crystal; space group; functional; bulk modulus B [GPa]
Ta3W intermetallic; P4/mmm; r2SCAN; 229
YFe3Co2; P6/mmm; r2SCAN; 137